First-principles data

At the GGA-PBEsol level, rhombohedral Ag3Cu3Sn2 (space group R3m) shows a formation energy of 0.04 eV atom⁻¹.